Calculated properties

1. NaIn2Ga (P4/mmm): PBEsol bulk modulus 37 GPa